Calculated properties

Task: estimate the RPBE result for the (10-10) surface of Ca2Ni12As7 in P-6 (remark: on the NiAs side of (10−10), next to Ni).
Answer: DFT-RPBE transition state energy for dissociative chemisorption of H2 0.32 eV

Task: estimate the RPBE result for the (112) surface of Mn3Ga2Al2 in C2/m (remark: on (112), next to Mn, at a higher saddle than the lowest, with the bond at 1.22 Å).
Answer: DFT-RPBE transition state energy for dissociative chemisorption of H2 0.07 eV